Q: What does PBEsol give for MgHg3SeTe3 (R3m) (remark: without LO-TO splitting)?
A: The highest-frequency Γ mode without LO–TO splitting is 236 cm^-1.

Task: estimate the PET-OMat-S (machine-learned potential) result for N6Ta5Zr3 (No. 12) (remark: without LO-TO splitting).
Answer: highest-frequency Γ mode without LO–TO splitting 600 cm^-1

Q: What does r2SCAN give for Ba4O12Ru3Ti (No. 166) (at 7.5 gigapascals)?
A: The largest atomic spin magnetic moment is 1.105 Bohr magnetons.

Q: What does PBEsol give for La2SbTe (No. 67)?
A: The mean atomic volume is 33.1 A^3/atom.